Computed values

Within PBEsol, ScAlO3 (space group R3c) is found to have an E_f of -3.34 eV per atom. Within LDA, the (110) face of manganous sulfide (space group Fm-3m, No. 225) (film thickness 6.8 Å) is found to have a net magnetization of 1.69 Bohr magnetons per atom. A neutral Nb_Li center in ferroelectric lithium metaniobate (40 atoms per supercell, pure elements as reference) was studied in AM05 (remark: doubtful: it includes the strain energy of another functional's geometry), where its formation energy equals 2.24 eV. Within r2SCAN, a neutral Cd vacancy (site 1 of 2) in MgCdZnO3 (space group P3m1) (36-atom cell) is found to have an average nearest-neighbor outward relaxation at the defect site of 0.057 angstrom and a maximum change in position of a host atom of 0.102 angstrom. The (100) face of ordered AlSe0.5S0.5 (space group Pmn2_1, No. 31) (film thickness 11.2 Å) was studied in PBE, where its surface energy per unit area equals 0.56 J m-2. Within PBEsol, a neutral V_Si center in α-cristobalite silicon(IV) oxide (24-atom simulation cell) is found to have an average nearest-neighbor outward relaxation at the defect site of -0.212 angstrom and a maximum change in position of a host atom of 0.571 angstrom. A Te_S center in AgBiS (space group Pnma, No. 62) (1 of 8 replaced) was studied in PBE, where its substitution energy equals 0.09 eV. A sheet of In3Ga3Se4Te2 (space group Cm) (1 layer) was studied in PET-MAD-S 1.6+D3(BJ) (machine-learned potential), where its E_f equals -0.53 eV per atom.